First-principles data

DFT (LDA) gives CaSc2FeO6 (space group R-3) a net moment of 0.20 μB per atom. HSE06+D3(BJ) predicts that Au₂N₂C₂SO (space group Pm, #6) has a calculated smallest direct gap of 3.008 eV and a hole mass (harmonic mean over directions) of 0.907 m_e. DFT (r2SCAN) predicts that Ba₄SnCl₁₀ (space group I4/m, #87) has a hole mass (harmonic mean over directions) of 2.410 m_e. HSE06+D3 gives ordered PtS₁.₆Se₀.₄ (space group P3̄m1, #164) (+1% uniaxial strain along [1-100]) a calculated smallest direct gap of 1.500 eV, an energy relative to the unstrained cell of 0.952 meV/atom and a uniaxial stress, positive in tension of 1.682 GPa. PET-MAD-S 1.6 (machine-learned potential) gives Mo₃Al₂C (space group P4₁32, #213) (-0.8% uniaxial strain along [111]) an energy relative to the unstrained cell of 0.976 meV/atom and a uniaxial stress, positive in tension of -2.913 GPa. DFT (PBEsol) gives HfFe4Al (space group F-43m) (spins tetrahedral) a net moment of 0.00 μB per atom. r2SCAN+D3(BJ) predicts that C4H4N8O2 (space group P21/c) (at 3 GPa) has a lowest optical phonon at the zone centre (negative if imaginary) of 68.08 cm⁻¹. HLE16 gives Hg₄Mg₂SeTe₅ (space group Cm, #8) a calculated band gap of 0.65 eV.